{"compound": "Li11N4", "space_group": "Pm", "method": "a learned potential, on a structure that the potential relaxed and DFT didn't", "volume by a learned potential, on a structure that it relaxed and DFT didn't [Å³ per atom]": 8.89, "formation energy by a learned potential, on a structure that it relaxed and DFT didn't [eV per atom]": -0.361, "energy above rivals by a learned potential, on a structure that it relaxed and DFT didn't [meV per atom]": 78}
{"compound": "Sr5Fe6O8N4", "space_group": "C2", "method": "a learned potential, on a structure that the potential relaxed and DFT didn't", "volume by a learned potential, on a structure that it relaxed and DFT didn't [Å³ per atom]": 15.70, "formation energy by a learned potential, on a structure that it relaxed and DFT didn't [eV per atom]": -1.579, "energy above rivals by a learned potential, on a structure that it relaxed and DFT didn't [meV per atom]": 208}
{"compound": "La2Si3N6", "space_group": "R32", "method": "a learned potential, on a structure that the potential relaxed and DFT didn't", "volume by a learned potential, on a structure that it relaxed and DFT didn't [Å³ per atom]": 13.15, "formation energy by a learned potential, on a structure that it relaxed and DFT didn't [eV per atom]": -1.117, "energy above rivals by a learned potential, on a structure that it relaxed and DFT didn't [meV per atom]": 363}
{"compound": "Ca2MnVO6", "space_group": "P21/m", "method": "a learned potential, on a structure that the potential relaxed and DFT didn't", "volume by a learned potential, on a structure that it relaxed and DFT didn't [Å³ per atom]": 14.31, "formation energy by a learned potential, on a structure that it relaxed and DFT didn't [eV per atom]": -2.722, "energy above rivals by a learned potential, on a structure that it relaxed and DFT didn't [meV per atom]": 111}